Computed values

* hexagonal As2PdY2(11-20) (space group P63mc, #186), thickness t = 8.5 Å: HISS calculated VBM–CBM gap 0.64 eV